Calculated properties

InGaZnO4 in the amorphous phase, O atom (bonded to 2 In and 1 Ga; 2.78 Å from the defect) at an O vacancy holding two H (charge 0; as two H on metals; the missing O was bonded to 3 In and 1 Zn; nearest metals In at 2.1 Å, In at 2.3 Å, Zn at 2.3 Å, In at 2.4 Å and Zn at 2.9 Å) by LAK on r²SCAN geometries (remark: such values missed their lab check; a learned potential made the glass; includes a lasting rearrangement of the glass) → quadrupole coupling C_Q of ¹⁷O 3.07 MHz